When a Zn atom (bonded to 4 O; 2.56 Å from the defect) at interstitial H (charge -1; as H on metal; nearest metals Zn at 1.7 Å, In at 1.9 Å, Zn at 2.6 Å, Zn at 3.4 Å and Ga at 3.4 Å) in InGaZnO4 (amorphous) is calculated with LAK on r2SCAN geometries (remark: such values missed their lab check; a learned potential made the glass; usually not the lowest form at this charge), the quadrupole coupling C_Q of ⁶⁷Zn is -19.8 MHz.